DFT results

Compound; Space group; Case; Method; Remark; Result
alpha-PbO₂; Pbcn, orthorhombic; -; GGA-PBEsol; -; "shear modulus (Hill average) 41.50 GPa; Young's modulus (Hill average) 110.7 GPa; Poisson's ratio (Hill average) 0.333; longitudinal speed of sound in a polycrystal 4.149 km/s; transverse speed of sound in a polycrystal 2.075 km/s; elastic Debye temperature 289.4 K"
Rb₂RhF₆ (rubidium rhodium fluoride); P3̄m1, trigonal; (112̄0) surface plane, d_slab = 8.8 Å; HSE06; doubtful: it includes the strain energy of another functional's geometry; surface energy 0.32 J/m²
TaSiC₂; R3m, rhombohedral; V_{C}⁰ (site 6 of 8), 48 atoms per supercell; HSE06; -; density of states within about 0.4 eV of the Fermi level 0.203 states/eV per atom
Ca₂MgWN₄ (calcium magnesium tungsten nitride); Pmn2₁, orthorhombic; (010) surface plane, d_slab = 12.8 Å; HSE06; -; ionization energy 3.59 eV